First-principles data

Si0.5Ge0.5(100), with OH on each dimer's Si and H on its Ge, on alternate sides of the row, band of the Si-O stretch of OH bonded to Si (mixed with the motion of the slab's own bonds; bend of OH bonded to Si; 2 modes per cell) at the reacting site after the step O-H* + HfCl4 → O-HfCl3* + HCl, 1.2 nm² cell; r2SCAN+rVV10 (remark: one random arrangement of the alloy; the product may have lower forms); mean length of the stretching bonds: 1.652 Å; Cartesian force constant between the bond's two atoms (along the bond): 25.0 eV/Å²; share of the named motion in the band: 58 %
reaction Ru(CH2CHCHCH2)(PhEt)* → Ru(PhEt)* + CH2CHCHCH2* on Ru(0001) precovered with 1.3 PhEt per nm², 1.59 nm² cell, PhEt: ethylbenzene; harmonic transition-state theory on optB88-vdW//rev-vdW-DF2 (remark: the same calculation in rev-vdW-DF2 missed its lab check on clean surfaces' barriers; the barrier may be far too high, as the path may not begin at the reactant's lowest pose; DFT didn't follow the whole path; may be too fast, as any rise to the separated fragments isn't counted); log10 of the reaction probability per collision from the gas (300 °C, if the layer doesn't block it): 0.0
hydroxyl-terminated α-Al2O3(0001) at a bridging OH coverage of 15.3 nm⁻², Ru atom (in a molecule with no bond to the surface; bonded to 10 C) of intact adsorbed RuCp2, coverage 0.73 per nm²; HSE06 ΔSCF on r2SCAN+rVV10 geometries (remark: its lab check passed, but had no case like this; its calibration, in a metal, may not carry over; less sure for a transition metal in a compound); core-level Ru 3d5/2 binding energy (from the vacuum level of the adsorbate-free surface, calibrated to one measured line): 284.92 eV
W(110), with half a layer of O in threefold hollows (2×1), O atom (in CO; bonded to C) of reacted Mo(CO)6 (split into C5MoO5 (on O) and CO (on W)), coverage 0.88 per nm²; r2SCAN+rVV10 (remark: other products may be lower); bond length O-C: 1.17 Å; height above the adsorbate-free surface's top heavy atom: 1.6 Å
clean GaP (110), neutral Si atom on P's site, 1.25 nm² cell; RPBE//r2SCAN+rVV10 (remark: r2SCAN+rVV10 missed its lab check); segregation energy from the sixth atomic layer to the top atomic layer (negative if favourable): -0.19 eV; segregation energy from the sixth atomic layer to the second atomic layer (negative if favourable): -0.08 eV; segregation energy from the sixth atomic layer to the third atomic layer (negative if favourable): -0.01 eV; segregation energy from the sixth atomic layer to the fourth atomic layer (negative if favourable): -0.03 eV
4H-SiC, complex of a substitutional Cl impurity at the C site and a substitutional vanadium impurity at the Si site, 4H polytype, charge 0, spin 1, on the quasi-cubic site of C and the quasi-cubic site of Si, about Cs symmetry, nucleus: Si with 4 C at 1.84 to 1.90 Å, 3.16 Å from the atom with the most spin, mean of 4 alike; HSE06 (remark: the isotropic part lacks core polarization); isotropic ²⁹Si hyperfine coupling a: -5.67 MHz; axial ²⁹Si hyperfine coupling b (A∥ = a + 2b): -0.55 MHz
β-Ga2O3 [No. 12], Be_Ga–S_O complex, charge 0, spin 1/2, on the Ga site with 4 O at a mean 1.84 Å and the O site with 3 Ga at a mean 1.91 Å, about Cs symmetry; HSE06 (remark: this charge is never the stable one); net spin on all the Be atoms: 0.01 electrons; net spin on all the Ga atoms: 0.00 electrons; net spin on all the O atoms: 0.26 electrons; net spin on all the S atoms: 0.74 electrons
α-quartz SiO2, point defect Hg_Si, charge +1, spin 3/2, about C1 symmetry, nucleus: Si with 4 O at 1.59 to 1.67 Å, 1.67 Å from the atom with the most spin; HSE06 (remark: a lower, rearranged state exists; the ground state is unsure); net spin on the atom (in its Voronoi cell): -0.005 electrons; net s spin on the atom (in its PAW sphere): -0.005 electrons; net p spin on the atom (in its PAW sphere): -0.009 electrons; net d spin on the atom (in its PAW sphere): 0.003 electrons
TaAl3 [I4/mmm], D022 structure, under a constant hydrostatic pressure of 8 GPa, in tension along [001], other stresses relaxed, stress and strain counted from the hydrostatic state; r²SCAN; strain enthalpy (at 15% tensile strain): 271.1 meV/atom
diamond cubic Si [No. 227], Se_Si–Cl_i complex, net spin 0 μB at charge +1 and 1 μB at charge 0; HISS (remark: it has rearranged away from the named sites; depends on the cell's size; such values missed their lab check); vertical photoionization energy (electron release from charge 0): 0.08 eV; vertical emission energy if radiative (hole capture at charge 0): 1.35 eV; vertical photoionization energy (hole release from charge +1): 1.38 eV
gaseous GeH2(NMe2)2, name: bis(dimethylamino)germane; CCSD(T)//ωB97X-D3(BJ) (remark: not checked against measurements); vertical ionization energy: 8.16 eV; adiabatic ionization energy: 7.51 eV
non-crystalline In–Ga–Zn oxide with [In]:[Ga]:[Zn] = 2:1:3, O atom (bonded to 1 In and 3 Zn; 3.65 Å from the defect) at interstitial H (charge -1; as a hydroxyl; nearest metals Zn at 2.1 Å, Zn at 2.3 Å, Zn at 2.4 Å, In at 2.5 Å and In at 2.7 Å); HSE06 on r2SCAN geometries (remark: such values missed their lab check; a learned potential made the glass; the structure isn't a minimum in HSE06; metals trap two of the electrons, and in HSE06 such forms are almost never as stable as charge +1; includes a lasting rearrangement of the glass); quadrupole coupling C_Q of ¹⁷O: -1.97 MHz